First-principles data

P_Si at the Pt2Si(001)/Si(001) interface, 1.69·10¹⁴ at./cm² by HSE (remark: the contact is strongly strained; an idealized interface; the same calculation in r2SCAN failed its lab check) → segregation energy (from the interior of Si) -0.28 eV, segregation energy (from the interior of Pt2Si) -0.97 eV, partition energy (inside Pt2Si less inside Si) 0.69 eV
amorphous Mg0.8Si0.2O0.87N0.22 on 4H-SiC by r2SCAN with hybrid band edges (remark: a learned potential made the glass) → hole barrier 1.279 eV